DFT results

crystal; symmetry; theory; E_form [eV/atom]
tetragonal SbY2; No. 129; GGA-PBEsol; -0.89